Ba8IrPdAu2 (space group P2/m) by r²SCAN → electrons per atom (filled shells, Au 5d) 9.9, band centre from the Fermi level (filled shells, Au 5d) -4.83 eV
hexagonal Mg4RuIrGe2 (space group P-6m2, hexagonal) by r²SCAN → electrons per atom (filled shells, Ge 4p) 3.4, band centre from the Fermi level (filled shells, Ge 4p) -3.48 eV
rhombohedral Ba3Cr2S6 (space group R-3c, rhombohedral) by r²SCAN → electrons per atom (filled shells, Ba 5p) 6.0, band centre from the valence band top (filled shells, Ba 5p) -12.54 eV, electrons per atom (filled shells, Cr 3d) 4.7, band centre from the valence band top (filled shells, Cr 3d) -2.06 eV, electrons per atom (filled shells, S 3p) 5.1, band centre from the valence band top (filled shells, S 3p) -2.36 eV
Sr2Zn2Sb2O (space group P63/mmc) by r²SCAN → electrons per atom (filled shells, O 2p) 5.4, band centre from the valence band top (filled shells, O 2p) -3.62 eV